{"compound": "W₂GaP", "space_group": "P4mm", "method": "PET-OMAD-S (machine-learned potential)", "shear modulus (Hill average) [GPa]": 119.7, "Young's modulus (Hill average) [GPa]": 298.4, "elastic constant C11 [GPa]": 322.4, "elastic constant C12 [GPa]": 166.4, "elastic constant C13 [GPa]": 146.8, "elastic constant C33 [GPa]": 231.9}
{"compound": "Al3PAsSb", "space_group": "P3m1", "method": "PET-MAD-S 1.6 (machine-learned potential)", "shear modulus (Hill average) [GPa]": 36.96, "Young's modulus (Hill average) [GPa]": 93.17, "elastic constant C11 [GPa]": 117.3, "elastic constant C12 [GPa]": 40.20, "elastic constant C13 [GPa]": 33.11, "elastic constant C33 [GPa]": 135.8}
{"compound": "Ga₂B₄N₃P₃", "space_group": "C222", "method": "DFT-PBEsol", "shear modulus (Hill average) [GPa]": 117.4, "Young's modulus (Hill average) [GPa]": 291.6, "Poisson's ratio (Hill average)": 0.241, "Vickers hardness (empirical estimate) [GPa]": 17.73, "longitudinal speed of sound in a polycrystal [km/s]": 9.016}
{"compound": "RuPSe", "space_group": "P2₁/c", "method": "DFT-r2SCAN", "shear modulus (Hill average) [GPa]": 113.3, "Young's modulus (Hill average) [GPa]": 276.5, "Poisson's ratio (Hill average)": 0.220, "longitudinal speed of sound in a polycrystal [km/s]": 6.660, "transverse speed of sound in a polycrystal [km/s]": 3.990}
{"compound": "Ag₃SbTe₄", "space_group": "I-42m", "method": "MACE-MPA-0 (machine-learned potential)", "shear modulus (Hill average) [GPa]": 7.69, "Young's modulus (Hill average) [GPa]": 21.51, "elastic constant C11 [GPa]": 41.74, "elastic constant C12 [GPa]": 32.98, "elastic constant C13 [GPa]": 32.41, "elastic constant C33 [GPa]": 38.96}
{"compound": "WTi₄", "space_group": "C2/m", "method": "PET-OMAD-S (machine-learned potential)", "shear modulus (Hill average) [GPa]": 43.89, "Young's modulus (Hill average) [GPa]": 117.7, "Poisson's ratio (Hill average)": 0.341, "longitudinal speed of sound in a polycrystal [km/s]": 4.859, "transverse speed of sound in a polycrystal [km/s]": 2.387, "elastic Debye temperature [K]": 315.5}
{"compound": "CaLa₂Zn₃", "space_group": "P4/mmm", "method": "PET-MAD-S 1.6 (machine-learned potential)", "shear modulus (Hill average) [GPa]": 18.66, "Young's modulus (Hill average) [GPa]": 48.40, "elastic constant C11 [GPa]": 53.59, "elastic constant C12 [GPa]": 31.04, "elastic constant C13 [GPa]": 31.96, "elastic constant C33 [GPa]": 62.12}
{"compound": "zinc-blende MgSe", "space_group": "F-43m", "method": "PET-OMAD-S (machine-learned potential)", "shear modulus (Hill average) [GPa]": 11.21, "Young's modulus (Hill average) [GPa]": 31.00, "elastic constant C11 [GPa]": 52.17, "elastic constant C12 [GPa]": 40.16, "elastic constant C44 [GPa]": 17.01, "Poisson's ratio (Hill average)": 0.383}